MgP2O6 (space group P-31m, no. 162) by rSCAN → formation energy -2.47 eV/atom
RbSrSb (space group P6_3/mmc, no. 194) by SCAN+rVV10 → formation energy -0.86 eV/atom
WRu2Co (space group R-3m, no. 166) by PBEsol → formation energy 0.22 eV/atom
Ga6N3As2Sb (space group Cm, no. 8) by optB88-vdW (remark: doubtful: it includes the strain energy of another functional's geometry) → formation energy -0.21 eV/atom
MoAlGe (space group I4mm) by r2SCAN → formation energy -0.18 eV/atom
Ti3VS6Se2 (space group P3m1, no. 156) by LDA (remark: doubtful: it includes the strain energy of another functional's geometry) → formation energy -1.13 eV/atom
LiGe6 (space group Cmcm) by PBEsol → formation energy 0.03 eV/atom
Sc4PtNi2Ga (space group R-3m, no. 166) by PET-OMat-S (machine-learned potential) → formation energy -0.71 eV/atom
InAl2P2Sb (space group Cm) by AM05 → formation energy -0.28 eV/atom
Fe3Pt2Pd3 (space group P-4m2, no. 115) by r2SCAN → formation energy -0.20 eV/atom
ScAgZn6 (space group P4/mmm, no. 123) by SevenNet-0 (machine-learned potential) (remark: doubtful: it relaxed to a cell whose proportions differ from the given one's by over 8%) → formation energy -0.19 eV/atom
Y4AlBi5 (space group I4/m, no. 87) by HSE06 (remark: doubtful: it includes the strain energy of another functional's geometry) → formation energy -0.78 eV/atom
AuCu5Sn6 (space group C2/m, no. 12) by PBEsol → formation energy -0.09 eV/atom
Ta3MoC4 (space group I4/mmm, no. 139) by rVV10 (remark: doubtful: it includes the strain energy of another functional's geometry) → formation energy -0.36 eV/atom
CoNi2Si4 (space group R-3m, no. 166) by LDA → formation energy -0.47 eV/atom
NbSbO5 (space group P4/nmm, no. 129) by rSCAN (remark: doubtful: it includes the strain energy of another functional's geometry) → formation energy -2.09 eV/atom
TaCoIr (space group Pmma, no. 51) by r2SCAN → formation energy -0.39 eV/atom
C4H12AgN2O6 (space group C2/c, no. 15) by vdW-DF-C09 → formation energy -0.67 eV/atom
FeSn2 (space group Fddd) by r2SCAN → formation energy 0.15 eV/atom
GaBiTe2 (space group P-1, no. 2) by LDA (remark: doubtful: it includes the strain energy of another functional's geometry) → formation energy -0.09 eV/atom
Cr4Co2CAs (space group P-3m1, no. 164) by PET-OMat-S (machine-learned potential) → formation energy 0.19 eV/atom
CsLaPb2O6 (space group P4/mmm, no. 123) by PBEsol → formation energy -1.67 eV/atom
MgTaPd2 (space group Cmmm, no. 65) by PBEsol → formation energy -0.43 eV/atom
Li2Ga3AlIn2 (space group Immm, no. 71) by r2SCAN → formation energy -0.08 eV/atom
Pd5PbP (space group P4/mmm) by vdW-DF3-opt2 → formation energy -0.40 eV/atom
Ti2Co2Ag (space group P4/mbm, no. 127) by r2SCAN → formation energy -0.15 eV/atom
Co7CuNi2 (space group P3m1, no. 156) by PBEsol → formation energy 0.02 eV/atom
Ti2Ir5Mn (space group Amm2, no. 38) by PBEsol → formation energy -0.61 eV/atom
Ti2Co7 (space group Fmmm) by PBEsol → formation energy -0.20 eV/atom
CuAuAgSn2 (space group P3m1, no. 156) by LDA → formation energy 0.08 eV/atom
Mn2AlZn (space group P4/mmm) by r2SCAN → formation energy -0.20 eV/atom
C8H14O6S2 (space group P-1, no. 2) by OFR2 (remark: doubtful: it includes the strain energy of another functional's geometry) → formation energy -0.46 eV/atom